compound  symmetry  method  bulk modulus [GPa]
CoNi₃Pd₂  C2, no. 5  MACE-MPA-0 (machine-learned potential)  184